barium metatantalate (space group #12); DFT-r2SCAN; electron density of states mass 1.8 m_e; effective density of conduction states at 300 K 6e+19 per cm³; distance to the next conduction band 0.51 eV; hole mass 1.7 m_e; hole density of states mass 3.9 m_e; effective density of valence states at 300 K 1.9e+20 per cm³
K2SrCdBi2 (space group #26); r²SCAN+rVV10; electron density of states mass 0.046 m_e; effective density of conduction states at 300 K 2.5e+17 per cm³; distance to the next conduction band 1.07 eV; hole mass 0.48 m_e; hole density of states mass 0.82 m_e; effective density of valence states at 300 K 1.9e+19 per cm³